Task: estimate the r²SCAN result for the (101) facet of RbVN2 (space group I-42d) (remark: may be polar).
Answer: surface energy σ 1.20 J/m^2

Q: What does r²SCAN give for the (111) facet of Mg6Cu2In (space group Immm)?
A: The surface energy σ is 0.81 J/m^2.

Task: estimate the r2SCAN+rVV10 result for the (001) surface of CuAl5 (space group P4/mmm).
Answer: surface energy σ 1.26 J/m^2

Q: What does r2SCAN+rVV10 give for the (230) facet of ordered Mg0.75Zn0.25Te (space group Pmn21)?
A: The surface energy σ is 0.42 J/m^2.

Task: estimate the r²SCAN result for the (111) facet of Pd4SnSb (space group Pnma).
Answer: surface energy σ 0.91 J/m^2

Task: estimate the r²SCAN result for the (110) facet of PdPt4 (space group I4/m).
Answer: surface energy σ 2.00 J/m^2

Task: estimate the r²SCAN result for the (010) facet of LaMg3Mn2O8 (space group Amm2) (remark: perhaps lowered by a distortion).
Answer: surface energy σ 1.44 J/m^2

Task: estimate the r²SCAN result for the (101) facet of ordered Mg0.5Cd0.5SnP2 (space group I-4).
Answer: surface energy σ 0.76 J/m^2

Task: estimate the r²SCAN result for the (100) facet of spinel MnSc2Se4.
Answer: surface energy σ 0.55 J/m^2

Q: What does r²SCAN give for the (100) facet of Sr8Pd23PtO32 (space group I-4m2)?
A: The surface energy σ is 1.88 J/m^2.

Q: What does r²SCAN give for the (11-24) surface of Y2Zn2Te (space group P-6m2)?
A: The surface energy σ is 1.03 J/m^2.

Task: estimate the r²SCAN result for the (010) facet of ordered TaTe0.5S1.5 (space group Imm2).
Answer: surface energy σ 0.04 J/m^2

Q: What does r²SCAN give for the (01-12) facet of Cu3Al2 (space group R-3m)?
A: The surface energy σ is 1.41 J/m^2.

Q: What does r²SCAN give for the (01-18) facet of CdInPSe (space group R3m)?
A: The surface energy σ is 0.53 J/m^2.

Q: What does r²SCAN give for the (11-1) facet of Ba9Nb10O30 (space group P-1)?
A: The surface energy σ is 1.33 J/m^2.

Task: estimate the r²SCAN result for the (11-20) surface of MnNi4Zn3 (space group R-3m).
Answer: surface energy σ 1.80 J/m^2

Task: estimate the r²SCAN result for the (111) facet of half-Heusler MnAuSn.
Answer: surface energy σ 1.00 J/m^2

Q: What does r²SCAN give for the (10-11) facet of CaBe2P2 (space group P-3m1)?
A: The surface energy σ is 0.53 J/m^2.

Q: What does r²SCAN give for the (10-1) facet of La2B4O9 (space group P-1)?
A: The surface energy σ is 0.78 J/m^2.

Q: What does r²SCAN give for the (001) facet of Ca3In2Ge3 (space group Pnma)?
A: The surface energy σ is 0.72 J/m^2.

Task: estimate the r2SCAN+rVV10 result for the (101) surface of As2Te2S (space group C2/m).
Answer: surface energy σ 0.24 J/m^2

Task: estimate the r²SCAN result for the (116) facet of CuGa2AsTe2 (space group I-4m2).
Answer: surface energy σ 0.45 J/m^2

Q: What does r²SCAN give for the (11-26) facet of Sr4Ti3Nb2O15 (space group R-3m) (remark: perhaps lowered by a distortion)?
A: The surface energy σ is 1.27 J/m^2.

Q: What does r2SCAN+rVV10 give for the (11-21) facet of Sc3Cu2Ga (space group P-3m1)?
A: The surface energy σ is 1.74 J/m^2.